[r²SCAN] polar orthorhombic (Pca21) Hf0.5Zr0.5O2 with Ti on 18.8% of the cation sites, stress-free, one quasi-random Hf13Zr13Ti6O64 cell, single domain, axis 1 the long one and 3 along the polarization as counted from fluorite (remark: not checked against measurements): C11 = 181 GPa, C22 = 354 GPa, C33 = 347 GPa, C23 = 101 GPa, C13 = 24 GPa, C12 = 60 GPa